PBEsol gives HfZrO4 (Cmmm) an E − E(R-3m) of 6.99 meV per atom.
LDA predicts that tetragonal GaCu₂Zn (P4/mmm) (cell parameters taken from NiCu₂Zn) (remark: without LO-TO splitting) has a highest phonon wavenumber at q = 0 (without LO–TO splitting) of 321 cm⁻¹.
r2SCAN gives Mg2Zn5O7 (R3m) (at 8 GPa) a change in cell volume of -4.845 %.
PBE predicts that tetragonal PbHfO₃ (P4mm) has a formation enthalpy of -2.55 eV/atom.
PBE0 predicts that NaMn7O7F (P3m1) (remark: not the ground state) has a net magnetization of 2.19 μ_B/atom.
LDA gives trigonal ScGaAlN₃ (P3m1) (sheared by +1.8% between the [1-100] and [11-20] axes) (remark: doubtful) a CBM effective mass of 0.45 m₀.
PBEsol gives monoclinic SrC₂N₂Se₂ (C2/c) (cell parameters taken from SrC₂N₂S₂) a CBM effective mass of 1.34 m₀.
PBE predicts that monoclinic MnFe₄Pt₂Co₃ (Pm) has a D(E) averaged from about 0.2 eV below to about 0.2 eV above EF of 0.601 states/eV per atom, a degree of spin polarisation around EF of -34.93 % and a largest on-site spin moment of 3.373 μ_B.
AM05 predicts that Rb2InScSe4 (I-42m) has an elastic tensor component C33 of 68.89 GPa and an elastic tensor component C44 of 8.76 GPa.
PBE gives trigonal LaYS₃ (P3m1) a hole conductivity effective mass (directional harmonic mean) of 0.448 m₀, a Voigt–Reuss–Hill shear modulus of 13.14 GPa, an E_VRH of 36.80 GPa, an elastic tensor component C11 of 92.91 GPa and an elastic tensor component C12 of 64.74 GPa.
PBE gives hcp Fe (P6₃/mmc) (biaxially strained by +1.5% in the (0001) plane) (remark: without LO-TO splitting) a highest phonon wavenumber at q = 0 (without LO–TO splitting) of 328 cm⁻¹.
PBE predicts that tetragonal MnFeCo₂Pt₂Ni₂ (P4/mmm) has a net magnetization of 1.38 μ_B/atom.
r2SCAN gives KBaI3 (R-3) an atomic volume of 52.9 Å³/atom.
r2SCAN gives orthorhombic BaPbTi₂O₆ (Pmm2) (biaxially strained by -3% in the (100) plane) (remark: doubtful: it relaxed to a cell whose proportions differ from the given one's by over 8%) a CBM effective mass of 0.72 m₀.
r2SCAN predicts that a 2D sheet of W₃MoS₇Te (under an in-plane biaxial strain of +1.2%) has a hole conductivity effective mass (directional harmonic mean) of 1.988 m₀, an E_strain of 4.336 meV per atom and a mean normal membrane stress (tension positive) of 1.984 N/m.
PBEsol predicts that tetragonal CrNbS₂O₁₀ (P4) (uniaxial ε_[100] = +3%, ε⊥ = 0) has a net magnetization of 0.19 μ_B/atom.
PET-OMat-S+D3(BJ) (machine-learned potential) gives rhombohedral Cd₅S₂Se₂Te (R3m) an atomic volume of 28.4 Å³/atom.
PBE gives ZrTiGeSi3 (C2) (-2% biaxial strain in the (001) plane) an atomic volume of 15.4 Å³/atom.
GW (G0W0 from PBE) predicts that cubic NaBr (Fm-3m) (cell parameters taken from NaCl) has a theoretical minimum vertical band gap of 7.179 eV. Experimentally, unstrained NaBr (rock-salt, Fm-3m) has a band gap of 7.5 eV (approximate).
PBE predicts that orthorhombic MnCd₃SeTe₃ (Amm2) (pressure: 4 GPa) has a net magnetization of 0.62 μ_B/atom.
PBE predicts that MoSi2-type AlAu₂ (I4/mmm) (remark: without LO-TO splitting) has a highest phonon wavenumber at q = 0 (without LO–TO splitting) of 182 cm⁻¹.
PET-OMat-S (machine-learned potential) predicts that orthorhombic TiMo₃Ru₄ (Cmmm) has a formation enthalpy of -0.14 eV/atom.
PBE gives a 2D sheet of RuOCl₂ (under an in-plane biaxial strain of -1%) a mean NN distance of 2.110 Å, a vertical distance between the top and bottom atoms of 3.259 Å, a shortest center-to-vertex distance in the Cl coordination polyhedron of 2.403 Å and a maximum first-shell bond length around chlorine of 2.403 Å.
PBE gives C15 CaAl₂ (pressure: 0.5 GPa) a D(E) averaged from about 0.2 eV below to about 0.2 eV above EF of 0.450 states/eV per atom.